compound, space group, functional, result, observed
BK2NaP2, #72, vdW-DF3-opt2, calculated density 2.13 g/cm3; decomposition energy (negative if stable) 169 meV/atom, -
B2C2Mg, #140, r2SCAN, calculated density 2.55 g/cm3; decomposition energy (negative if stable) 150 meV/atom; E_coh 5.94 eV per atom, -
LiMoNbO6, #146, r2SCAN, calculated density 4.62 g/cm3; decomposition energy (negative if stable) 32 meV/atom; E_coh 5.87 eV per atom, -
K2MoO6Te, #160, r2SCAN, calculated density 4.25 g/cm3; decomposition energy (negative if stable) 64 meV/atom; E_coh 4.52 eV per atom, -
K7Li8Sb3, #164, r2SCAN, calculated density 1.65 g/cm3; decomposition energy (negative if stable) 24 meV/atom; E_coh 1.92 eV per atom; DOS at the Fermi level 0.29 per eV per atom, -
MgNaO4P, #14, r2SCAN, calculated density 2.44 g/cm3; decomposition energy (negative if stable) 23 meV/atom; E_coh 5.19 eV per atom, -
LuNbC2, R-3m, r2SCAN, calculated density 9.68 g/cm3; decomposition energy (negative if stable) -59 meV/atom; E_coh 7.18 eV per atom; DOS at the Fermi level 0.15 per eV per atom, -
BeCu2KS3, #25, r2SCAN, calculated density 3.60 g/cm3; decomposition energy (negative if stable) 133 meV/atom; E_coh 3.76 eV per atom; DOS at the Fermi level 0.44 per eV per atom, -
ScI3, R-3, r2SCAN+rVV10, calculated density 4.66 g/cm3; E_coh 3.58 eV per atom, "density = 4.7 g/cm³, cohesive energy = 3.23 eV per atom (heats of formation)"
AuBaBiTl2, #107, r2SCAN, calculated density 9.93 g/cm3; E_coh 2.88 eV per atom; DOS at the Fermi level 0.263 per eV per atom, -
Ge2MoTiZr2, #71, r2SCAN, calculated density 7.35 g/cm3; decomposition energy (negative if stable) -50 meV/atom; E_coh 5.70 eV per atom; DOS at the Fermi level 0.45 per eV per atom, -
Au3Ba2Zn, #187, PBE, calculated density 8.87 g/cm3; decomposition energy (negative if stable) -4 meV/atom; E_coh 2.99 eV per atom; DOS at the Fermi level 0.65 per eV per atom, -
LiNaSe, #62, PBE, calculated density 3.02 g/cm3; decomposition energy (negative if stable) -5 meV/atom; E_coh 2.95 eV per atom, -
CaCs2F4, #139, r2SCAN+rVV10, calculated density 4.33 g/cm3; decomposition energy (negative if stable) -1 meV/atom; E_coh 4.59 eV per atom, -
antiperovskite Sc3InN, Pm-3m, PBEsol, calculated density 5.09 g/cm3; DOS at the Fermi level 0.46 per eV per atom, -
MgPd2Al, Fm-3m, PBEsol, calculated density 7.48 g/cm3; DOS at the Fermi level 0.37 per eV per atom, -
CuLi3Sn, #160, r2SCAN+rVV10, calculated density 4.29 g/cm3; decomposition energy (negative if stable) 52 meV/atom; E_coh 2.78 eV per atom; DOS at the Fermi level 0.23 per eV per atom, -
Ba3SrTa2O9, P-3m1, r2SCAN+rVV10, calculated density 7.26 g/cm3; decomposition energy (negative if stable) -33 meV/atom; E_coh 6.73 eV per atom, -
BaBi, #65, r2SCAN+rVV10, calculated density 7.59 g/cm3; E_coh 3.42 eV per atom; DOS at the Fermi level 0.536 per eV per atom, -
Zn2GeO4, I-42d, r2SCAN, calculated density 5.27 g/cm3; decomposition energy (negative if stable) 17 meV/atom; E_coh 4.33 eV per atom, "Zn2GeO4 (hexagonal, R-3): density = 4.82 g/cm³"
Te7Tl9, #12, r2SCAN+rVV10, calculated density 8.77 g/cm3; decomposition energy (negative if stable) 25 meV/atom; E_coh 2.70 eV per atom; DOS at the Fermi level 0.26 per eV per atom, -
Ba2Hg2Sr, #139, r2SCAN+rVV10, calculated density 6.58 g/cm3; decomposition energy (negative if stable) 3 meV/atom; E_coh 2.07 eV per atom; DOS at the Fermi level 0.69 per eV per atom, -
AlCuSi, #216, LDA, calculated density 4.57 g/cm3; DOS at the Fermi level 0.23 per eV per atom, -
AsGa3S2, #156, r2SCAN, calculated density 4.25 g/cm3; decomposition energy (negative if stable) 71 meV/atom; E_coh 3.48 eV per atom, -
BrLa2N, #194, r2SCAN, calculated density 6.56 g/cm3; DOS at the Fermi level 0.23 per eV per atom, -
B3 OZn, -, r2SCAN, calculated density 5.73 g/cm3; decomposition energy (negative if stable) 9 meV/atom; E_coh 3.78 eV per atom, "OZn (P63mc): cohesive energy = 728.18 kJ/mol (enthalpy of atomisation at 298.15 K); OZn (zincite, P63mc): density = 5.675 g/cm³ (298 K, theoretical, from X-ray diffraction)"
CuLaSe2, #14, r2SCAN+rVV10, calculated density 6.52 g/cm3; decomposition energy (negative if stable) -13 meV/atom; E_coh 4.99 eV per atom, "density = 6.65 g/cm³ (monoclinic, X-ray)"
Ag3F2, R32, r2SCAN, calculated density 6.91 g/cm3; E_coh 2.80 eV per atom; DOS at the Fermi level 0.193 per eV per atom, -
MgNNa, #187, r2SCAN+rVV10, calculated density 2.26 g/cm3; decomposition energy (negative if stable) 272 meV/atom; E_coh 2.88 eV per atom, -
Al3Ga2Sb4Si, #5, r2SCAN, calculated density 4.40 g/cm3; decomposition energy (negative if stable) 76 meV/atom; E_coh 3.26 eV per atom; DOS at the Fermi level 0.30 per eV per atom, -
cubic Br6K2Pt, -, r2SCAN, calculated density 4.47 g/cm3; decomposition energy (negative if stable) -86 meV/atom; E_coh 2.86 eV per atom, density = 4.54 g/cm³
Cl6Li2Se, #5, r2SCAN+rVV10, calculated density 2.58 g/cm3; E_coh 2.72 eV per atom, -